DFT results

| Compound | Symmetry | System | Theory | Remark | Result |
|---|---|---|---|---|---|
| a-InGaZnO (In:Ga:Zn = 1:2:1) | - | H atom (neighbours Ga at 1.56 Å (which has 3 O); nearest O at 2.73 and 2.87 Å) at an O vacancy holding one H (charge 0; as H on metal; the missing O was bonded to 1 In and 2 Ga; nearest metals Ga at 1.8 Å, Ga at 2.3 Å, Ga at 3.1 Å, In at 3.4 Å and Ga at 3.5 Å) | LAK on r²SCAN geometries | a learned potential made the glass; this form is never the stable one in HSE06 | spin-up minus spin-down s-electron count in the atomic PAW sphere 0.004 electrons |
| a-InGaZnO (In:Ga:Zn = 2:1:3) | - | O atom (bonded to 2 In and 1 Ga; to 3 In and 1 Ga without the defect; 3.93 Å from the defect) at an O vacancy holding one H (charge -1; as H on metal; the missing O was bonded to 2 In, 1 Ga and 1 Zn; nearest metals In at 2.0 Å, In at 2.2 Å, Zn at 2.5 Å, Ga at 3.0 Å and Zn at 3.1 Å) | DFT (r2SCAN) | not checked against measurements; a learned potential made the glass; metals trap two of the electrons, and in HSE06 such forms are almost never as stable as charge +1; without the cell's charged background, about 0.2 eV higher per unit of positive charge; with the core hole its sign may differ | O 1s XPS binding energy shift (initial-state approximation) referenced to the mean of all O sites in the defect-free film -0.18 eV; O 1s binding energy shift in the initial-state approximation, relative to the same atom without the defect -0.05 eV |
| hydrogen-terminated silicon (111) surface with one H on each topmost atom | - | recoil ejection of SiH from the surface, kick 50° from the outward normal at a random open azimuth to the group SiH as a whole, which has 3 Si-Si bonds to the surface and whose Si lies 1.50 Å below the highest atom, 1.15 nm² cell at 0 K | RPBE on r²SCAN geometries | the same calculation in r2SCAN missed its lab check on differences between elements' cohesive energies | unrelaxed removal energy of neutral SiH (all atoms fixed) 6.10 eV |
| clean C54-TiSi₂(001) | - | O atom (bonded to S, and to Si and Ti of the surface) of intact adsorbed SO2, coverage 0.64 per nm² | r²SCAN on r²SCAN+rVV10 geometries | the thin slab distorts; the surface is metastable, as it has a lower form; at best metastable, as a reacted form is lower | ground-state q_Bader(O) -1.35 e; Bader charge of O with the core hole (hole charge included) -0.85 e; change in adsorbate Bader electron population from the ground state to the core-hole state (overestimates electron transfer) 0.58 |
| monoclinic HfO₂(001) slab supported on non-crystalline SiO₂ | - | O atom (bonded to 1 Si at 1.64 Å and 2 Hf at 2.17 to 2.27 Å; 2.1 Å from the defect's centre; 0.1 Å into the monoclinic HfO2 from the interface) at an O vacancy (charge +2; 0.7 Å into the monoclinic HfO2 from the interface) in a stack | HSE06 ΔSCF | atoms' shifts narrowly missed their lab check; one small model of the interface | E_B(O 1s, with defect) − E_B(O 1s, same atom without defect) 1.39 eV |
| rutile SnO2 | P42/mnm | Pd on Sn's site, net spin 0 μB at charge 0 and 1 μB at charge -1 | hybrid DFT (HSE06) | such energies were too low in their lab check | vertical photoionisation energy for electron release from charge state -1 1.13 eV; E_em for hole capture at q = -1 (vertical, if radiative) 1.73 eV |
| (101̄0) face of bare ruthenium | - | ordered monolayer of the carboxylic acid C13H26O2 (R-COOH → RCOO* + ½ H2, R = dodecyl), 3.49 molecules per nm², 2 per cell | r²SCAN+rVV10 on rev-vdW-DF2 geometries | this kind of calculation missed its lab check; such changes were mostly too negative | ΔΦ -1.21 eV |
| α-quartz GeO₂ | #152 | hydrogen-nitrogen pair (Hᵢ–N_O), in its lowest form at each charge | DD-r²SCAN | not checked against measurements | lowest principal value of the force dipole tensor at defect charge q = 0 (positive when it dilates the crystal) -0.4 eV; median of the three elastic dipole tensor eigenvalues for the defect with charge 0 (positive when the crystal tends to expand) 0.6 eV; largest eigenvalue of the defect force-dipole tensor at charge 0 (positive when the defect expands the lattice) 3.0 eV |
| reaction HCl* → Cl* + H* on Ru/Si-terminated CsCl-type RuSi(110) precovered with 8.2 Cl per nm² | - | 0.97 nm² cell | harmonic transition-state theory on r²SCAN+rVV10//rev-vdW-DF2 | the same calculation in rev-vdW-DF2 missed its lab check on clean surfaces' barriers; the surface itself rearranges; the layer rearranges into a higher form than its reference, and a lower one may exist; the layer rearranges into a lower form than its reference; the layer has a lower arrangement that the search missed; the search may have missed a lower arrangement of the layer | base-10 logarithm of the per-site reverse rate constant in s⁻¹ at 300 °C and unit coverages 9.5 |
| a-InGaZnO (In:Ga:Zn = 3:1:1) | - | O atom (bonded to 2 In and 1 Zn; 2.99 Å from the defect) at an O vacancy with one H 4.0 Å away (charge -1; as H on metal; the missing O was bonded to 2 In and 2 Zn; the metals nearest to the vacant site are Ga at 1.6 Å, In at 1.6 Å, Zn at 2.1 Å, Ga at 3.2 Å and Zn at 3.4 Å) | LAK on r²SCAN geometries | such values missed their lab check; a learned potential made the glass; it may ionize in a larger cell; metals trap two of the electrons, and in HSE06 such forms are almost never as stable as charge +1; the sign means little, as η is near 1 | ¹⁷O NMR quadrupolar coupling parameter C_Q -3.09 MHz |
| RhSi | #62 | copper diffusing by the vacancy mechanism, on Rh's site, paired with a vacancy of Rh, axes b < a < c | PBEsol on r²SCAN geometries | the same calculation in r2SCAN missed its lab check; an upper bound | activation energy of diffusion at a fixed vacancy concentration 2.63 eV |
| bixbyite In2O3 | Ia-3 | N on O's site, net spin 0 μB at charge +5 and 1 μB at charge +4 | DD-r²SCAN + one-dimensional multiphonon theory with HSE06 coupling | it has rearranged away from the named sites; an unsure charge correction; the same atoms are lower as another defect; from an extrapolated curve; other routes probably dominate; depends on where the coupling is taken; such values missed their lab check badly, and real capture can be far faster | direct MPE electron capture cross section at 300 K (initial charge +5) 1e-18 cm² |